Computed values

| Compound | Case | Method | Remark | Result |
|---|---|---|---|---|
| gas-phase reaction InH2(iBu) → InH2 + iBu | - | a collision-limit estimate on r2SCAN-D4//PBE0-D3(BJ) | not checked against measurements | upper-bound log10 k(p→∞) at 200 °C, with k in s⁻¹ -6.2; upper-bound log10 k(p→∞) at 300 °C, with k in s⁻¹ -1.8; upper-bound log10 k(p→∞) at 400 °C, with k in s⁻¹ 1.3 |
| single NH3 molecule on a free-standing h-BN monolayer with a pore formed by removing one six-membered ring and passivating each of the 6 edge atoms with one H | chemisorbed | HSE06-D3(BJ) on r2SCAN+rVV10 geometries | the molecule pulls one of the sheet's atoms from its place; one such state, which may not be the lowest | calculated band gap at Γ for a periodic sheet of 72 atoms 5.17 eV |
| the gas-phase dissociative electron attachment e⁻ + C2HCl3 → CCl2CH + Cl⁻ | parent molecule: trichloroethylene | ωB97M-V//ωB97X-D3(BJ) | not checked against measurements | thermodynamic threshold energy at 0 K 0.48 eV |
| rutile TiO2 | Co interstitial (Co_i) | DD-RSH-CAM | a lower state may be missing; less sure for a partly filled d or f shell; a charge may not be stable; this method missed its lab check | ε(+4/+3) − E_v 0.08 eV; E_c − ε(+4/+3) 4.00 eV |
| gas-phase dissociation InMe⁻ → In + CH3⁻ | - | ωB97M-V//ωB97X-D3(BJ) | not checked against measurements; more diffuse functions might bind the anion more | fragmentation energy at 0 K 2.27 eV |
| Ge-doped polar orthorhombic Hf0.5Zr0.5O2 (Pca2₁) with Ge on 6.25% of cation sites | (001) film, +1% biaxial strain, Hf15Zr15Ge2O64 SQS cell, homogeneous polarization switching via the tetragonal phase | HSE06 on r2SCAN+rVV10 geometries | the tetragonal structure is distorted | calculated E_gap (at the transition state) 5.75 eV |
| SiBr3I adsorbed on Si-terminated ZrSi2(021) (axes c < a < b) | - | detailed balance with unit sticking on optB88-vdW//rev-vdW-DF2 | the same calculation in rev-vdW-DF2 missed its lab check on binding energies | log10 of the thermal desorption rate constant k_des in s⁻¹ at 200 °C 8.4; log10 of the thermal desorption rate constant k_des in s⁻¹ at 300 °C 9.8; log10 of the thermal desorption rate constant k_des in s⁻¹ at 400 °C 10.8 |
| gaseous Ga(NH3)⁻ | triplet, in loosely held pieces, anion of: amminegallium | ωB97X-D3(BJ) | - | Ga partial atomic charge (Hirshfeld) -0.94 e; spin population (Hirshfeld) of the gallium atom 1.91 |